Simulation summary

MgO (space group Fm-3m), C substitutional on O (C<sub>O</sub>), charge state +4 / DFT-r2SCAN (remark: such values missed their lab check) / initial-state O 1s binding-energy shift from the perfect crystal (mean over 3 atoms 2.0 Å from the defect's centre) 4.03 eV / initial-state O 1s binding-energy shift from the perfect crystal (mean over 2 atoms 3.1 Å from the defect's centre) 1.76 eV / initial-state O 1s binding-energy shift from the perfect crystal (mean over 2 atoms 3.6 Å from the defect's centre) 1.52 eV / initial-state O 1s binding-energy shift from the perfect crystal (one atom 3.7 Å from the defect's centre) 1.52 eV
slab model of the monoclinic HfO<sub>2</sub> (-111) surface (P21/c, free-standing, 5 cation layers), lattice relaxed parallel to the surface, original as-cut areas, both faces bare / LDA on r²SCAN+rVV10 geometries (remark: not checked against measurements) / surface energy (mean of both faces) 1.3 J/m² / energy relative to the bulk monoclinic (P21/c) phase 357.9 meV per cation / magnitude of the difference between its faces' vacuum levels 0.00 eV
gaseous GaH3(NHMe2), name: (dimethylamine)trihydridogallium / ωB97X-D3(BJ) / Hirshfeld charge on the Ga atom 0.19 e / Hirshfeld charge on each lone H on the central Ga -0.17 e / Hirshfeld charge on the dimethylamine ligand 0.30 e
an antiparallel bilayer of H-MoTe2 in AbA BaB stacking, sites lettered from the bottom, anions in capitals / r²SCAN+rVV10 (remark: not checked against measurements) / calculated band gap 1.1 eV
TiSi<sub>2</sub> (space group Fddd), Li interstitial defect (Li<sub>i</sub>) / DFT-r2SCAN / Bader charge of Li 0.74 e / magnetic moment of Li 0.0 μB / relaxation volume 12.7 Å³ / shortest Li-Si distance 2.04 Å / shortest Li-Ti distance 2.53 Å
a 5-layer stack of WSe2 in AbA BcB CaC AcA CbC stacking, sites lettered from the bottom, anions in capitals / DFT (LDA) (remark: not checked against measurements) / valence band maximum relative to the vacuum above -5.142 eV / conduction band minimum relative to the vacuum above -4.192 eV
the gas-phase reaction Y(dmp)3 → Y(dmp)2 + dmp, dmp: 3-dimethylaminopropyl / ωB97M(2)//PBE0-D3(BJ) (remark: not checked against measurements; the functionals disagree widely) / bond dissociation enthalpy at 298 K 345.1 kJ/mol
a free-standing (100) film of 3 cation layers cut from antipolar orthorhombic (Pbca) ZrO2, indexed on a 10.1 × 5.3 × 5.1 Å cell, bare / r²SCAN+rVV10 (remark: not checked against measurements; it may have no barrier to the lower form; only metastable; the k-mesh can miss a band edge) / electron affinity (from the bulk band edge, face with the higher vacuum level) 3.57 eV / electron affinity (from the bulk band edge, face with the lower vacuum level) 3.23 eV
In-Ga-Zn oxide (amorphous, 5:1:6 metal atomic ratio), O atom (bonded to 2 In and 2 Zn; 3.16 Å from the defect) at an O vacancy (charge +2; the missing O was bonded to 3 In and 1 Zn; nearest metals In at 2.4 Å, In at 2.5 Å, Zn at 2.7 Å, In at 2.9 Å and Zn at 3.1 Å) / HSE06 on r²SCAN geometries (remark: such values missed their lab check; a learned potential made the glass) / quadrupole coupling C_Q of ¹⁷O -3.38 MHz
Al<sub>2</sub>O<sub>3</sub>/4H-SiC(0001), Al atom (bonded to 3 O at 1.80 to 1.88 Å and 1 C at 1.99 Å; 3.1 Å from the defect's centre; 0.9 Å into the amorphous Al2O3 from the interface at the C face (000-1) of 4H-SiC) at a C dangling bond (backed by three Si) (charge 0; spin moment 1 μB; 1.1 Å into the 4H-SiC from the interface at the C face (000-1) of 4H-SiC) in a stack / PBEsol ΔSCF on HSE06 geometries (remark: atoms' shifts narrowly missed their lab check; one small model of the interface; the frozen core made Al's shifts 12% off in test molecules) / initial-state part of the Al 2p shift (relative to the same atom without the defect) -0.07 eV / final-state (screening) part of the Al 2p shift (relative to the same atom without the defect) -0.02 eV
clean Pt(111) surface, one impact of a neutral 14.3 eV Xe atom, target at 0 K, bombarded at 45° to the normal, line of incidence 1.72 and 1.99 Å from two Pt atoms in the top surface plane, depth zero at the highest host atom, negative on the vacuum side / r²SCAN molecular dynamics (remark: one trajectory, not a mean) / kinetic energy of the slab (at 80.5 fs) 0.69 eV / kinetic energy of the slab (at 90.9 fs) 1.75 eV / kinetic energy of the slab (at 127.8 fs) 2.72 eV / kinetic energy of the slab (at 164.5 fs) 2.33 eV / kinetic energy of the slab (at 218 fs) 1.86 eV / kinetic energy of the slab (at 253.7 fs) 1.78 eV
bare, unpassivated (110) RuAl, Cl atom (in Cl3OW; bonded to W, and to Al and 2 Ru of the surface) of reacted WOCl4 (split into Cl3OW (on Al and Ru) and Cl (on Al and Ru)), adsorbed at an areal density of 1.00/nm² / r²SCAN ΔSCF on r²SCAN+rVV10 geometries (remark: its lab check passed, but had no case like this; other products may be lower) / core-level Cl 2p3/2 binding energy (from the Fermi level, calibrated to one measured line) 198.94 eV
Ru(0001) slab, initially bare, with S surface coverage of 5.3 atoms per square nanometre, reaction H2S(g) → S(surface) + H2(g), lateral cell area of 0.76 nm² / r²SCAN+rVV10 (remark: this method missed its lab check) / mean reaction energy (from zero up to this coverage) -2.67 eV
H<sub>3</sub>PO<sub>4</sub>-mediated Si–N bond scission in the SiCN model cluster Si(CH<sub>3</sub>)(NH<sub>2</sub>)<sub>2</sub>-NHSiH<sub>3</sub> in water, extra explicit waters: 3, etchant: 1 M, mechanism: associative / LC-ωPBE-D3(BJ)/SMD//B3LYP-D4 (remark: this method missed its lab check; probably overstates the barrier, as another protonated group would leave first; ωB97M-V's Si-N barriers are far below those from measured etch rates) / Gibbs energy barrier at 25 °C (largest rise from the reactants or any minimum reached first) 54.4 kJ/mol / log10 of the Eyring rate per bond in s⁻¹ (25 °C, 1 mol/L of etchant) 3.3
alpha-Al<sub>2</sub>O<sub>3</sub>, Sb substitutional on Al (Sb<sub>Al</sub>), total magnetic moment 1 μB for q = +1 and 0 μB for q = 0 / DFT-r2SCAN (remark: one charge is never the lowest (negative U); such barriers missed their lab check, and real ones can be far lower) / classical capture barrier from the configuration-coordinate curves (electron capture at charge +1) 0.90 eV / Marcus capture barrier (electron capture at charge +1) 1.00 eV / classical capture barrier from the configuration-coordinate curves (hole capture at charge 0) 0.89 eV / Marcus capture barrier (hole capture at charge 0) 0.62 eV
bare hexagonal La2O3(0001), reaction MoO2Cl2 → MoO2Cl* + Cl* (dissociative adsorption), 1.20 nm² slab cell / r²SCAN+rVV10 (remark: not checked against measurements) / adsorption energy before reaction (negative if bound) -2.61 eV / reaction energy (from the separated reactants to the product) -3.19 eV
clean W(110) surface, N,N-dimethylaniline adsorbed, at a gas pressure of 10 Pa, in a 1.13 nm² simulation cell / transition-state theory on optB88-vdW//r²SCAN+rVV10 (remark: not checked against measurements) / log10 of the equilibrium fractional coverage by the intact molecule, ignoring reactions (250 °C) 0.0
MoBr<sub>3</sub> adsorbate on Mo(321) / detailed balance with unit sticking on optB88-vdW//rev-vdW-DF2 (remark: the same calculation in rev-vdW-DF2 missed its lab check on binding energies; some starts fell apart, so it may be short-lived) / log10 of the desorption rate constant in s⁻¹ (200 °C) -44.0 / log10 of the desorption rate constant in s⁻¹ (300 °C) -33.2 / log10 of the desorption rate constant in s⁻¹ (400 °C) -25.6
In-Ga-Zn oxide (amorphous, 3:2:1 metal atomic ratio), In atom (bonded to 6 O and 1 H; to 6 O without the defect; 2.27 Å from the defect) at an O vacancy holding one H (charge +1; as H on metal; the missing O was bonded to 2 In and 2 Ga; nearest metals In at 2.0 Å, Ga at 2.3 Å, In at 2.3 Å, Ga at 2.4 Å and In at 2.9 Å) / DFT-r2SCAN (remark: not checked against measurements; a learned potential made the glass; without the cell's charged background, about 0.2 eV higher per unit of positive charge; with the core hole its sign may differ) / initial-state In 1s binding-energy shift (relative to its element's mean in the defect-free film) 0.65 eV / initial-state In 1s binding-energy shift (relative to the same atom without the defect) 0.49 eV
near-interface Ge dangling bond (back bonds: 2 Ge, 1 O) in GeO<sub>2</sub> on Ge(001), 0.9 Å into the Ge from interface 1, total charge 0, reaction: Ge-H + H′2 → Ge-H′ + HH′ / DFT-r2SCAN (remark: one path at one site in one model; an end point may not be fully relaxed; more than one step, with one saddle converged; not checked against measurements) / forward barrier 2.48 eV
indium-doped zinc blende AlN, 4.17 at.% on the cation sublattice, unstressed, disorder represented by a single Al<sub>46</sub>In<sub>2</sub>N<sub>48</sub> quasirandom cell / r²SCAN+rVV10 (remark: not checked against measurements) / lattice constant a 4.390 Å
LaSi<sub>2</sub> (space group I4<sub>1</sub>/amd), interstitial La (La<sub>i</sub>) / DFT-PBEsol (remark: the same calculation in r2SCAN missed its lab check on diffusion in compounds; its lowest form is La on Si's site plus Si interstitial; a lower path may exist) / saddle-point energy relative to the unreconstructed defect (along c) 0.57 eV
gas-phase reaction Al(CH3)3 + Si(OH)(NH2)3 → Al(OSi(NH2)3)(CH3)2 + CH4, second reactant: a molecular model of a silanol on nitride; surface modeled: silicon nitride / PW6B95-D3(BJ)//ωB97X-D3(BJ) (remark: not checked against measurements; the new group bends back onto the metal, which a surface may not allow) / reaction enthalpy at 298 K -214.2 kJ/mol
SiF4 adsorbed on fluorinated rutile TiO2(110), with 5.2 terminal F and 5.2 bridging F per nm², coverage 0.87 per nm², intact / r²SCAN+rVV10 (remark: the surface is metastable, as it has a lower form) / shortest nonbonded distance from adsorbate Si to surface F 2.90 Å / largest change in Si-F bond length on adsorption 0.005 Å
Ga–P bond cleavage in Ga(OH)<sub>2</sub>(H<sub>2</sub>O)-PH<sub>2</sub> (a cluster model of GaP) by HF<sub>2</sub>⁻ in aqueous solution, with 3 extra explicit water molecules and 1 M etchant, route where the new group first attaches to the metal / PBE0-D3(BJ)/SMD//B3LYP-D4 (remark: this method missed its lab check; the change with temperature is unreliable; the metal has fewer neighbors than in many solids, so may react far more easily than its film; the metal may hold too few waters; ωB97M-V's barriers on metals are below measured ones) / log10 of the Eyring rate per bond in s⁻¹ (80 °C, 1 mol/L of etchant) 2.8
low quartz (SiO<sub>2</sub>), Pd substitutional on Si (Pd<sub>Si</sub>), lowest-energy structure taken separately for each charge / HSEsol (remark: the spin is unsure; the supercell may bias an open shell's anisotropy; not checked against measurements) / lowest principal value of the elastic dipole (positive if it expands the crystal) (charge 0) -6.2 eV / middle principal value of the elastic dipole (positive if it expands the crystal) (charge 0) 3.3 eV / highest principal value of the elastic dipole (positive if it expands the crystal) (charge 0) 6.6 eV
amorphous In-Ga-Zn oxide (In:Ga:Zn = 1:2:1), O atom (bonded to 1 In, 1 Ga and 1 Zn; 3.32 Å from the defect) at interstitial H (charge +1; as a hydroxyl; nearest metals Ga at 2.3 Å, Zn at 2.4 Å, Ga at 2.5 Å, Zn at 2.7 Å and Ga at 2.9 Å) / DFT-r2SCAN (remark: such values missed their lab check; a learned potential made the glass) / quadrupole coupling C_Q of ¹⁷O 4.61 MHz / field-gradient asymmetry η 0.77
regular O atom near the interface of amorphous Al2O3 on ZnO(11-20), 2.1 Å into the amorphous Al2O3 from interface 1, total charge +1, reaction: O-H → H on another O, sought towards the channel's middle / DFT-r2SCAN (remark: one path at one site in one model; the bonds that change differ from those named; not checked against measurements) / forward barrier 1.55 eV / reverse barrier 1.62 eV / reaction energy (final less initial state) -0.07 eV
interstitial F at the tetragonal WSi<sub>2</sub>(110)/Si-terminated 3C-SiC(111) coincidence interface, 1 solute per 0.71 nm², 4:9 surface unit cell match, twist angle 0.2°, SiC strain -1.7% and -2.5% / RPBE (remark: the same calculation in r2SCAN missed its lab check; an idealized interface, with no sites tried inside the SiC) / Rice-Wang change in the work of separation per solute atom (negative if embrittling) (solute on the WSi2 fracture surface) -2.53 eV
Zr5Pd9P7 (space group Amm2), r2SCAN structure, axes a < c < b / r²SCAN with spin–orbit coupling + Boltzmann transport with a constant mean free path (remark: not checked against measurements) / transverse orbital magnetoresistance Δρ/ρ (averaged over three axes, with field times mean free path at 100 T nm) 2.9 % / transverse orbital magnetoresistance Δρ/ρ (averaged over three axes, with field times mean free path at 1000 T nm) 67 % / longitudinal orbital magnetoresistance Δρ/ρ (averaged over three axes, with field times mean free path at 100 T nm) 1.3 % / longitudinal orbital magnetoresistance Δρ/ρ (averaged over three axes, with field times mean free path at 1000 T nm) 22 %
the gas-phase reaction NbOBr3 → NbOBr2 + Br / PBE0-D3(BJ) / Nb-Br distance to the leaving ligand in the reactant 2.422 Å / total Wiberg-Mayer bond order to the leaving ligand 1.01 / relaxed force constant of the bond that breaks 227 N/m / Bader charge on the leaving ligand in the reactant -0.49 e / electronic dissociation energy to unrelaxed fragments 402 kJ/mol
reaction HF + SiF<sub>3</sub>(OB(OH)<sub>2</sub>) → SiF<sub>4</sub> + B(OH)<sub>3</sub> in aqueous solution, undissociated solutes at 1 mol L⁻¹ in pure water, no explicit solvent molecules / ωB97M-V/SMD//B3LYP-D4 (remark: ωB97M-V favors borates' fluorination far too much, to judge by measurements; the continuum hydrates HF too weakly) / Gibbs energy of reaction at 25 °C -26.4 kJ/mol / electronic energy of reaction -20.3 kJ/mol